| Compound | System | Method | Remark | Result |
|---|---|---|---|---|
| initially bare amorphous InGaZnO4, after replacing 1.7 O per nm² by 2 Cl each | removal of one surface atom as ZnCl2(g), 1.16 nm² cell | HSE06//r²SCAN+rVV10 | not checked against measurements; an upper bound; one patch of a glass that a learned potential made | energy cost of removal at the easiest site found, with any ligands abstracted from the surface 2.65 eV |
| strained Si(001)-2x1:H (+1.5% in-plane, negative for compression) | reaction SiCl2(g) + H* → SiHCl2* (insertion in a surface bond) at a surface Si atom, in-plane supercell area 2.44 nm² | RPBE//r²SCAN+rVV10 | not checked against measurements | activation energy from the adsorbed state 0.49 eV; relative energy of the transition state (zero = separated reactants) 0.73 eV; reverse barrier 1.82 eV; overall reaction barrier, maximum energy rise from any state to a subsequent state 0.73 eV |